formula, space group, case, functional, remark, result
Heusler ScPd2In, Fm-3m, "Ni substituting for Pd, 1 in 16", hybrid DFT (HSE06), -, density of states N(E) averaged over approximately EF ± 0.4 eV 0.404 states/eV per atom
BaZn₃Ga, "I4mm, no. 107", "neutral interstitial Zn, calculated in a cell of 25 atoms", SOGGA, -, density of states N(E) averaged over approximately EF ± 0.4 eV 0.440 states/eV per atom
Ir₂Co₃, "I4/mmm, no. 139", -, r2SCAN-L, -, density of states N(E) averaged over approximately EF ± 0.4 eV 1.162 states/eV per atom; spin polarization near EF -36.45 %; maximum atom-resolved spin moment 1.784 μ_B
CaMgAgGa, "F-43m, no. 216", "Ag-site Au, 1 out of 8", DFT-PBEsol, -, density of states N(E) averaged over approximately EF ± 0.4 eV 0.436 states/eV per atom
MgPt₇Sb₂P₂, "C2/m, no. 12", -, DFT-PBEsol, -, density of states N(E) averaged over approximately EF ± 0.4 eV 0.386 states/eV per atom
BaScP₂O₈, "P-3m1, no. 164", -, DFT (r2SCAN), -, density of states N(E) averaged over approximately EF ± 0.4 eV 0.671 states/eV per atom
ScTaC2, Pmmn, "B substituting for C (next to 2 Sc and 4 Ta), 25% B", revTPSS, -, density of states N(E) averaged over approximately EF ± 0.4 eV 0.279 states/eV per atom
In₄Al₂N₃P₃, "Cm, no. 8", "neutral In vacancy (next to 3 N and 1 P), calculated in a cell of 36 atoms", SG4, -, density of states N(E) averaged over approximately EF ± 0.4 eV 0.261 states/eV per atom
HfZr₂N₃, "P-6m2, no. 187", "neutral N vacancy (site 3 of 3), calculated in a cell of 48 atoms", DFT-PBEsol, -, density of states N(E) averaged over approximately EF ± 0.4 eV 0.279 states/eV per atom
D019 MoIr₃, -, -, DFT (r2SCAN), -, density of states N(E) averaged over approximately EF ± 0.4 eV 0.610 states/eV per atom
Sn5Se6, C2/m, "In substituting for Sn (site 3 of 3), 20% In", DFT (r2SCAN), -, density of states N(E) averaged over approximately EF ± 0.4 eV 0.325 states/eV per atom
Fe4Co2PtNi, P4/mmm, "Al substituting for Pt, 1 in 4", DFT-PBEsol, -, density of states N(E) averaged over approximately EF ± 0.4 eV 1.119 states/eV per atom; spin polarization near EF -23.14 %; total magnetization of the cell 55.45 μ_B; maximum atom-resolved spin moment 2.591 μ_B
CrPd9Au2, P4/mmm, "neutral He interstitial, 24-atom cell", DFT (r2SCAN), not the ground state, density of states N(E) averaged over approximately EF ± 0.4 eV 1.032 states/eV per atom; spin polarization near EF 19.27 %; total magnetization of the cell 6.599 μ_B; maximum atom-resolved spin moment 3.166 μ_B
Hf₂Nb₁₆C₁₅, "C2/m, no. 12", pair arrangement: intermediate, DFT-PBEsol, -, density of states N(E) averaged over approximately EF ± 0.4 eV 0.305 states/eV per atom; binding energy Eb of the defect pair (negative for attraction) 0.032 eV
SrLaAg10, Pmmm, -, WC, -, density of states N(E) averaged over approximately EF ± 0.4 eV 0.495 states/eV per atom
Cr3Si-type Nb₃Sb, -, -, DFT-PBEsol, -, density of states N(E) averaged over approximately EF ± 0.4 eV 0.720 states/eV per atom
PtCu₅, "Cm, no. 8", -, DFT (LDA), -, density of states N(E) averaged over approximately EF ± 0.4 eV 0.369 states/eV per atom
RuNiCu₈Al₂, "P3m1, no. 156", "neutral Ru-on-Cu antisite defect (site 8 of 8), calculated in a cell of 36 atoms", optB88-vdW, -, density of states N(E) averaged over approximately EF ± 0.4 eV 0.545 states/eV per atom
Mo₃VS₆Se₂, "P3m1, no. 156", "neutral vanadium-on-S antisite defect (site 6 of 6), calculated in a cell of 36 atoms", HSE06+D3(BJ), -, density of states N(E) averaged over approximately EF ± 0.4 eV 0.183 states/eV per atom; spin polarization near EF 47.77 %; total magnetization of the cell 7.96 μ_B; maximum atom-resolved spin moment 2.730 μ_B
YRhZn, "P31m, no. 157", "neutral Zn-on-Y antisite defect, calculated in a cell of 27 atoms", r2SCAN+SOC, -, density of states N(E) averaged over approximately EF ± 0.4 eV 0.465 states/eV per atom
4Hb-TaSe2, P63/mmc, "Li substituting for Ta (site 1 of 2), 1 in 12", r2SCAN+D3(BJ)-ATM+SOC, -, density of states N(E) averaged over approximately EF ± 0.4 eV 0.511 states/eV per atom
Ti2MoAlC2, P63mc, -, N12, -, density of states N(E) averaged over approximately EF ± 0.4 eV 0.368 states/eV per atom
TiMo₃Se₂Te₆, "P3m1, no. 156", -, rev-vdW-DF2, -, density of states N(E) averaged over approximately EF ± 0.4 eV 0.328 states/eV per atom
La6Sb3As2Te, C2/m, "neutral La vacancy (next to 3 As and 3 Sb), 36-atom cell", hybrid DFT (HSE06), -, density of states N(E) averaged over approximately EF ± 0.4 eV 0.152 states/eV per atom